DFT results

DFT (PBEsol) gives rutile hafnium oxide (remark: doubtful: it includes the strain energy of another functional's geometry) a relative energy (fluorite-type polymorph taken as zero) of -13.30 meV/atom.